Computed values

When a Si atom (bonded to 4 O at 1.60 to 1.62 Å; 3.4 Å from the defect's centre; 4.1 Å into the amorphous SiO2 from the interface) at interstitial H (charge +1; 3.3 Å into the amorphous SiO2 from the interface) in a stack of non-crystalline Al2O3 layer over a non-crystalline SiO2 underlayer is calculated with r2SCAN ΔSCF on HSE06 geometries (remark: atoms' shifts narrowly missed their lab check; one small model of the interface; the frozen core made Si's shifts 12% too large in test molecules), the Si 2p XPS peak shift toward higher binding energy from the average position inside the amorphous SiO2 before the defect is introduced is 0.78 eV.
We ran HSE06 ΔSCF on a Si atom (bonded to 2 O at 1.60 to 1.62 Å, 1 Cl at 2.03 Å and 1 Si at 2.32 Å; bonded to the added Cl; 1.3 Å into the amorphous SiO2 from the interface) at a Si dangling bond (backed by two O and one Si) with added Cl (charge 0; 1.8 Å into the amorphous SiO2 from the interface) in a stack of SiO2 on Si0.75Ge0.25(110) strained to Si (remark: atoms' shifts narrowly missed their lab check; one small model of the interface; the frozen core made Si's shifts 12% too large in test molecules) and found that its Si 2p chemical shift relative to the same atom in the absence of the defect is 0.64 eV.